1. Mg2RhCuSb2 (space group P-4m2), neutral Mg vacancy, Mg-rich: DFT-r2SCAN formation energy E_f 1.89 eV
2. Li3Ni2Al3O8 (space group C2/m), neutral oxygen-site vacancy, O-rich: r²SCAN+U formation energy E_f 6.02 eV
3. CaNd2Os3Si9 (space group I4mm), neutral neodymium-site vacancy, Nd-rich: DFT-r2SCAN formation energy E_f 5.08 eV
4. MgMo3Se4 (space group P-1), neutral selenium-site vacancy, Se-rich: DFT-r2SCAN formation energy E_f 3.18 eV
5. TiNi2Rh (space group P4/mmm), neutral titanium-site vacancy, Ti-rich: DFT-r2SCAN formation energy E_f 4.15 eV
6. HfAl4C4 (space group P3m1), neutral Al vacancy, Al-rich: DFT-r2SCAN formation energy E_f 1.19 eV
7. La2Mo3O12 (space group C2/c), neutral oxygen-site vacancy, O-rich: DFT-r2SCAN formation energy E_f 4.33 eV
8. CdSc2SeS3 (space group R-3m), neutral sulfur-site vacancy, S-rich: r²SCAN+rVV10 formation energy E_f 3.52 eV